{"formula": "As diffusion along the Σ9 (221)[1-10] symmetric tilt grain boundary in fcc Cu", "xc": "RPBE", "remark": "the same calculation in r2SCAN missed its lab check", "activation energy Q for diffusion parallel to [1-10], incl. any defect formation [eV]": 0.75, "activation energy Q for diffusion parallel to [11-4], incl. any defect formation [eV]": 0.95, "change in diffusion activation energy from bulk to boundary (direction of lowest activation energy) [eV]": -0.68, "effective boundary activation energy with segregation, Qgb + E_seg, minus the bulk activation energy (lowest-Q direction) [eV]": -1.02}
{"formula": "diffusion of Rh atoms along a Σ9 (114)/[1-10] symmetric tilt grain boundary in FCC Rh", "xc": "r²SCAN", "remark": "this method missed its lab check", "activation energy Q for diffusion parallel to [1-10], incl. any defect formation [eV]": 2.21, "activation energy Q for diffusion parallel to [22-1], incl. any defect formation [eV]": 2.67, "change in diffusion activation energy from bulk to boundary (direction of lowest activation energy) [eV]": -1.49}